DFT results

According to r2SCAN, the W_Cu-O_i pair in Cu (Fm3̄m, No. 225) (cell with 108 lattice sites, defect–defect distance 4.11 Å, 1 bridging host atom, O 6-fold coordinated to Cu) (remark: not checked against measurements) has a binding energy (positive for attraction) of 0.068 eV.

At the transition-state theory on r2SCAN+rVV10 level, the reaction O-H* + Hf(NMe2)4 → O-Hf(NMe2)3* + HNMe2 (Hf(NMe2)4 = tetrakis(dimethylamido)hafnium) at a full inhibitor layer of butanethiol (bound by BuSH + OH* → C4H9S* + H2O; 2.7 per nm²) on non-crystalline TiO₂ with 4.1 surface OH groups per square nanometer (A = 1.46 nm², P = 10 Pa) (remark: not checked against measurements; a lower path may exist; a surface atom is drawn up, over an unknown barrier; from a constrained structure, not a true saddle; one patch of a glass that a learned potential made; the top may be a constrained point on the way into the layer; with estimated vibrations) shows a base-10 logarithm of the per-site net rate in s⁻¹ at 150 °C, assuming no competing reactions of -3.4, a base-10 logarithm of the per-site net rate in s⁻¹ at 250 °C, assuming no competing reactions of -1.5 and a base-10 logarithm of the per-site net rate in s⁻¹ at 350 °C, assuming no competing reactions of -2.2.

At the r2SCAN level, an In atom (neighbours O at 2.10, 2.11, 2.16, 2.38 and 2.40 Å; H at 1.88 Å; nearest metal Zn at 2.82 Å; 1.88 Å from the defect) at interstitial H (charge -1; as H on metal; nearest metals In at 1.9 Å, Ga at 2.0 Å, Ga at 2.1 Å, Ga at 2.8 Å and Zn at 3.4 Å) in amorphous In-Ga-Zn-O (In:Ga:Zn = 4:2:3) (remark: such values missed their lab check, which had only other elements; a learned potential made the glass; usually not the lowest form at this charge) shows a C_Q (e²qQ/h) of ¹¹⁵In of -137 MHz and a ηQ of 0.58.

According to scalar-relativistic r2SCAN, a pair of neutral Ti and Ni atoms in vacuum (lowest-energy electronic solution found) has a highest occupied molecular orbital (HOMO) energy at r = 1.8 Å of -3.55 eV.

At the r2SCAN level, Al at the [11̄00](112̄4) STGB in hcp Ru (tilt axis [11̄00], boundary plane (112̄4)) (Ru-site substitution at the site of greatest compression, GB area per solute 0.65 nm²) (remark: this method missed its lab check) shows an energy of the segregated solute minus that of the solute on a substitutional site in bulk Ru of -0.18 eV.

At the PBEsol with spin–orbit coupling + Landauer transport level, the Σ11 (332)[1-10] symmetric tilt grain boundary in fcc Au (remark: the same calculation in r2SCAN missed its lab check) shows an ASR (area-specific resistance) of 0.287 fΩ m², a mean electron reflection probability of 19.6 % and a Landauer conductance per unit cross-sectional area of 0.6848 ×10¹⁵ S/m².

At the RPBE//rev-vdW-DF2 level, the elementary step SiHCl₃* → SiHCl₂* + Cl* on the Ni-terminated (100) surface of δ-Ni₂Si (axes b < a < c) (remark: not checked against measurements) shows an energy of reaction with all species adsorbed separately of -0.44 eV.

According to r2SCAN+rVV10//rev-vdW-DF2, Mo(CO)(NO) adsorbed on Mo(110) (remark: the same calculation in rev-vdW-DF2 missed its lab check) has a formation energy relative to Mo(s), CH₄(g), H₂O(g), NH₃(g) and H₂(g) of 1.91 eV.

According to HISS, an O vacancy near the interface of Al2O3 on cation-terminated In0.5Ga0.5As(001) (2.0 Å into the amorphous Al2O3 from interface 1, the upper cation-terminated (001) face of In0.5Ga0.5As against Al2O3, total charge +1, reaction: H in the O vacancy → the vacancy + H on a nearby anion) (remark: one path at one site in one model; the products have a lower arrangement; not checked against measurements) has an Ea,rev of 0.31 eV.

According to transition-state theory on ωB97M-V//r2SCAN+rVV10, the reaction Ru(tmm)(CO)3 → Ru(tmm)(CO)2* + CO (Ru(tmm)(CO)3 = tricarbonyl(trimethylenemethane)ruthenium) on (0001) face of 4H-SiC with a single OH on every outermost silicon (A = 0.98 nm², P = 10 Pa) (remark: r2SCAN+rVV10 missed its lab check on sticking probabilities; a higher saddle may lie on the way; on the hexagonally stacked one of this polytype's two terraces) has a base-10 logarithm of the per-site net rate in s⁻¹ at 150 °C, assuming no competing reactions of -13.7, a base-10 logarithm of the per-site net rate in s⁻¹ at 250 °C, assuming no competing reactions of -11.1, a base-10 logarithm of the per-site net rate in s⁻¹ at 350 °C, assuming no competing reactions of -9.2 and a base-10 logarithm of the per-site net rate in s⁻¹ at 450 °C, assuming no competing reactions of -7.9.

According to r2SCAN+rVV10, a surface Co atom (bonded to 7 Si, and to Al of the adsorbate; 0.6 Å below the adsorbate-free surface's top heavy atom) beside intact adsorbed AlMe2(OiPr) on clean CoSi₂(111) surface with Si–Co–Si trilayer termination (surface coverage 0.91 nm⁻²) (remark: at best metastable, as a reacted form is lower) has a smallest bonded Co–Si distance of 2.23 Å, a largest bonded Co–Si distance of 2.33 Å and a length of the Co-Al bond to the adsorbed species of 2.61 Å.

At the scalar-relativistic r2SCAN level, a pair of neutral Fe and Sr atoms in vacuum (lowest unrestricted SCF solution located) shows an expectation value of the S² operator with the atoms 0.25 Å apart of 2.01, an expectation value of the S² operator with the atoms 0.3 Å apart of 2.01, an expectation value of the S² operator with the atoms 0.35 Å apart of 0.00, an expectation value of the S² operator with the atoms 0.4 Å apart of 6.01, an expectation value of the S² operator with the atoms 0.45 Å apart of 6.00 and an expectation value of the S² operator with the atoms 0.5 Å apart of 2.01.

According to r2SCAN, Hf incorporated on the Al sublattice (HfAl) in CuAu-ordered Ga₀.₅Al₀.₅As (ordered phase of the alloy) has a shortest Hf–As separation, defect charge 0 of 2.57 Å and an off-center displacement of Hf (charge state 0) of 0.05 Å.

According to HSE06 on r2SCAN geometries, an O atom (bonded to 1 Ga and 2 Zn at 1.84 to 1.98 Å) in amorphous InGaZnO₄ (a-InGaZnO₄) (quenched structure 4, no defects) (remark: such values missed their lab check; a learned potential made the glass) has a ¹⁷O quadrupolar coupling constant C_Q of 4.25 MHz.

According to harmonic transition-state theory on RPBE//rev-vdW-DF2, *CF₃C(O)CC(CF)O → *CC(O)CC(CF₃)O + *F on theta-CuAl₂(001) (Al-terminated) (remark: the surface itself rearranges) has a 200 °C forward rate constant, log10(k/s⁻¹) of 10.3, a 300 °C forward rate constant, log10(k/s⁻¹) of 10.8, a 400 °C forward rate constant, log10(k/s⁻¹) of 11.2 and a log10 of the site-normalized backward rate constant in s⁻¹ at unit coverages, 300 °C of -7.3.

According to r2SCAN+rVV10, a free-standing ZrO₂ slab (parent phase: monoclinic P21/c, orientation: (100), cation layers: 7) (no adsorbates) (remark: not checked against measurements) has a mean bond length of oxygen with 2 cation neighbours on the face of higher vacuum level E_vac of 1.98 Å, a mean net atomic charge from Bader analysis for oxygen bonded to 2 cations at the surface with the higher vacuum energy level of -1.21 e, a mean bond length of oxygen with 4 cation neighbours on the face of higher vacuum level E_vac of 2.25 Å and a mean net atomic charge from Bader analysis for oxygen bonded to 4 cations at the surface with the higher vacuum energy level of -1.39 e.

At the r2SCAN with semicore states level, an O atom (bonded to 2 In and 2 Zn at 1.91 to 2.34 Å) in amorphous In-Ga-Zn-O (In:Ga:Zn = 5:1:3) (quenched structure 4, no defects) (remark: such values missed their lab check; a learned potential made the glass) shows a ¹⁷O quadrupolar coupling constant C_Q of 4.01 MHz.

At the scalar-relativistic r2SCAN level, a pair of neutral Be and Ta atoms in vacuum (lowest electronic state found, positive when Ta carries the partial positive charge) shows a dipole at 1.6 Å internuclear separation of 1.69 D, a dipole at 1.8 Å internuclear separation of 1.90 D, a dipole at 2 Å internuclear separation of 2.13 D and a dipole at 2.2 Å internuclear separation of 2.19 D.

According to ωB97M-V/C-PCM//B3LYP-D4, the wet-etch reaction in which liquid water breaks the Si-Si bond of silicon modeled as a Si(SiH₃)(OH)F-SiH₃ cluster (associative route in pure H₂O, 3 explicit waters in addition to the reactants) (remark: this method missed its lab check) has a ΔG‡ at 25 °C (maximum rise in G from the reactants or any prior minimum) of 90.5 kJ/mol and a log10 k (Eyring, per bond, k in s⁻¹, 25 °C, pure water) of -3.1.

According to r2SCAN, the hcp Ru(0001) / 4 atomic planes of Mo2N (fcc metal with ordered N in half of its octahedral holes)(001) / hcp Ru(0001) junction (bottom/middle/top, surface cell ratio 17:6:17, ε_max = 2.3%, in-plane rotation of close-packed rows between adjacent crystals 4° (lower interface), 4° (upper interface)) (remark: an idealized interface) has a net Bader charge per unit area of the lower Ru of -1.6 e/nm², a net Bader charge per unit area of the Mo₂N of 3.2 e/nm² and a top Ru net Bader charge per unit interface area of -1.6 e/nm².

According to ωB97M-V/SMD//B3LYP-D4, the aqueous cleavage of the Si-H bond of Si(OSiH3)3-H (a cluster model of silicon's native oxide) by two HF (explicit solvation by 3 extra waters, 1 molar etchant in preassociated form, associative channel) (remark: this method missed its lab check) has a ΔE‡_elec(gas) contribution to ΔG‡ (25 °C) of 59.6 kJ/mol, an implicit solvation contribution to the free energy barrier at 25 °C of -33.4 kJ/mol, a zero-point correction to the Gibbs free energy barrier at 25 °C of 4.4 kJ/mol, a thermal enthalpy term ΔH‡_therm of the Gibbs energy of activation at 25 °C of -1.5 kJ/mol and an entropic barrier −TΔS‡ at 25 °C of 62.4 kJ/mol.

At the ωB97M-V//ωB97X-D3(BJ) level, the gas-phase reaction e + NbOCl₃ → NbOCl₂ + Cl⁺ + 2e (remark: not checked against measurements) shows a 0 K thermochemical limit for the reaction of 17.38 eV.

According to r2SCAN, a vacancy of Hf in HfZrO4 (Pc) (polar orthorhombic phase, Hf and Zr in alternate (001) planes, charge -4) has an average Bader charge of 2 Zr atoms 3.4 Å from the defect center of 2.65 e, an average Bader charge of 2 Hf atoms 3.5 Å from the defect center of 2.64 e, a Bader charge of one O atom 3.6 Å from the defect center of -1.33 e and a Bader charge of one Zr atom 3.6 Å from the defect center of 2.63 e.

According to ωB97M-V//ωB97X-D3(BJ), gaseous Co(acac)2⁻ (triplet, anion of: bis(acetylacetonato)cobalt) (remark: the singlet is spin-contaminated, so the true gap may differ much; a ground state's spin is unsure) has a ΔE_elec(singlet − triplet) of 0.17 eV.

At the r2SCAN level, H interstitial near the interface of SiO₂ and Si₀.₇₅Ge₀.₂₅(110) strained to Si (d = 0.1 Å from interface 2 into Si₀.₇₅Ge₀.₂₅, q = +1: 2 Si neighbours, q = -1: 1 Si neighbours) (remark: one site in one model; shallow levels aren't counted; its depth differs with its charge) shows a stable charge state at the VBM of Si₀.₇₅Ge₀.₂₅ of 1 e and a stable charge state at the CBM of Si₀.₇₅Ge₀.₂₅ of -1 e.

At the r2SCAN level, a Zn atom (bonded to 4 O; 3.31 Å from the defect) at interstitial H (charge -1; as H on metal; nearest metals Zn at 1.7 Å, Zn at 1.8 Å, Zn at 2.5 Å, Zn at 2.6 Å and Zn at 3.0 Å) in amorphous ternary oxide containing indium and zinc in a mole ratio of 1 to 3 (remark: not checked against measurements; a learned potential made the glass; usually not the lowest form at this charge; includes a lasting rearrangement of the glass; without the cell's charged background, about 0.2 eV higher per unit of positive charge; with the core hole its sign may differ) shows a Zn 1s XPS binding energy shift (initial-state approximation) referenced to the mean of all Zn sites in the defect-free film of -0.23 eV and a Zn 1s binding energy shift without final-state effects, relative to the same atom in the absence of the defect of 0.15 eV.

At the PBEsol on HSE06 geometries level, Zr on Al's site in alpha-Al2O3 (R-3c) (charge 0, spin 1/2, about C1 symmetry, nucleus: Zr with 6 O at 1.99 to 2.19 Å, part of the defect and with the most spin) (remark: not checked against measurements) shows a ⁹¹Zr nuclear quadrupole coupling constant (NQCC) of -51.1 MHz.

According to HSE06, nitrogen substituting for oxygen in amorphous indium gallium zinc oxide (In:Ga:Zn = 2:2:1) (O site originally coordinated by Zn (1.91 Å) and three In (2.14, 2.18, 2.25 Å), EF at the CBM, referenced to ½N₂ and ½O₂) (remark: a learned potential made the glass; not checked against measurements, and a related check on crystals missed; a single hole may be bound too weakly; one site in one model) has a formation energy of the defect in the 0 charge state of 4.95 eV.

According to PBEsol + transition-state theory with r2SCAN vibrations, V_Si on the Si/Zr-terminated (111) surface of CrB-type ZrSi (ideal bulk truncation, energetically most favorable termination) (remark: the same calculation in r2SCAN missed its lab check on pure metals' adatoms) has a decimal logarithm of the defect diffusivity in cm²/s for surface migration across [11̄0] at 300 °C of -29.8, a log10 of the surface-layer thickness–diffusivity product for mass transport (δD, cm^3 s^-1), 100 °C, across [11̄0], at exact stoichiometry of -81.9, a log10 of the surface-layer thickness–diffusivity product for mass transport (δD, cm^3 s^-1), 300 °C, across [11̄0], at exact stoichiometry of -56.2 and a log10 of the surface-layer thickness–diffusivity product for mass transport (δD, cm^3 s^-1), 400 °C, across [11̄0], at exact stoichiometry of -49.1.

At the HSE06 level, A15 Nb₃Sb (structure optimized with r2SCAN) shows a mean Fermi velocity vF of 4.14 ×10⁵ m/s.

At the r2SCAN+rVV10 level, the reaction Hf(NEtMe)4 → HfC12H32N4(H)* (in which the surface's O-H bond parts, with what it took from the surface in brackets; Hf(NEtMe)4 = tetrakis(ethylmethylamido)hafnium) at a full inhibitor layer of acetic acid (bound by AcOH + OH* → C2H3O2* + H2O; 6.7 per nm²), less one molecule per cell, on non-crystalline HfO₂ with 6.7 surface OH groups per square nanometer (1.19 nm² supercell) (remark: not checked against measurements; one patch of a glass that a learned potential made) shows a saddle-point energy relative to the isolated reactants of -0.12 eV, a transition-state destabilization by the inhibitor (positive if raised), inhibited minus uninhibited surface at their respective best sites of 1.50 eV and a reaction energy before product desorption, relative to the separated reactants of -1.64 eV.

According to ωB97M-V/SMD//B3LYP-D4 with no outer waters, the formation of [Al(C₆H₄O₂)(H₂O)₄]⁺ from [Al(H₂O)₆]³⁺ and C₆H₄O₂²⁻ in aqueous solution with release of 2 H₂O (ligand, in any protonation state: catecholate) (remark: this method missed its lab check; the method's mean absolute error on like measurements is 8.1 log units) has a log₁₀ K_bind (25 °C) of 41.8 and a standard free energy of reaction (ΔG°_r, 25 °C) of -238.7 kJ/mol.